First-principles data

ReO3-type calcium hexafluorozirconate
functional: PET-MAD corrected by r²SCAN, by classical dynamics
mean linear thermal expansion from 300 to 800 K: -7.1 10⁻⁶/K